Calculated properties

* sixfold-coordinated site on the α-AlF3 (01-12) surface, reaction Al(en)* + 3 F* → Al vacancy + AlF3(en)(g) (en = ethylenediamine) at a top Al atom (originally bonded to 6 F), 1.92 nm² cell: rev-vdW-DF2//r²SCAN+rVV10 (remark: not checked against measurements) desorption energy of the etching product 6.50 eV